compound; space group; method; remark; formation energy from the elements [eV per atom]
Co4PtCu intermetallic; Pmm2, No. 25; SevenNet-0 (machine-learned potential); -; 0.00
copper indium gallium telluride Cu2InGaTe4; I-42m, No. 121; HSE06; doubtful: it includes the strain energy of another functional's geometry; -0.42
Nb4CrFe3 intermetallic; P4/mmm, No. 123; PBEsol; -; -0.06
iridium ruthenium sulfide Ir3RuS8; R-3, No. 148; SevenNet-0 (machine-learned potential); -; -0.41
Ru3Ni2Cu intermetallic; P3m1, No. 156; SCAN; doubtful: it includes the strain energy of another functional's geometry; 0.17
ZrMn2Al5 intermetallic; I4/mmm, No. 139; PET-OMat-S (machine-learned potential); -; -0.39
cesium strontium bismuth bromide CsSrBiBr6; P-31c, No. 163; HSE06; -; -1.65
CaCuBi intermetallic; Pnma, No. 62; PET-OMat-S (machine-learned potential); -; -0.45